First-principles data

transition-state theory on optB88-vdW//r2SCAN+rVV10 gives the reaction Ru(C6H6)(chd) → Ru(chd)* + C6H6* (Ru(C6H6)(chd) = (benzene)(1,3-cyclohexadiene)ruthenium) on bare Cu(111) (0.88 nm² cell, gas at 10 Pa) (remark: r2SCAN+rVV10 missed its lab check on sticking probabilities; a by-product's leaving isn't counted; a structure isn't fully relaxed; crowded by its periodic images; from a constrained structure, not a true saddle; with estimated vibrations) a log10 of the site-normalized net reaction rate in s⁻¹ at 150 °C, with competing channels neglected of -9.7, a log10 of the site-normalized net reaction rate in s⁻¹ at 250 °C, with competing channels neglected of -8.0, a log10 of the site-normalized net reaction rate in s⁻¹ at 350 °C, with competing channels neglected of -7.1 and a log10 of the site-normalized net reaction rate in s⁻¹ at 450 °C, with competing channels neglected of -7.5.

transition-state theory on HSE06-D3(BJ)//r2SCAN+rVV10 gives the reaction [C6H6N]* + InMe3 → Me* + [C6H6N]InMe2 (InMe3 = trimethylindium) at a full inhibitor layer of aniline (bound by aniline + OH* → C6H6N* + H2O; 4.2 per nm²) on amorphous HfO2 surface bearing 6.7 OH groups per nm² (surface cell area 1.19 nm², p = 10 Pa) (remark: not checked against measurements; one patch of a glass that a learned potential made; with estimated vibrations) a log10(k/s⁻¹) from the adsorbed state at 250 °C of -8.3.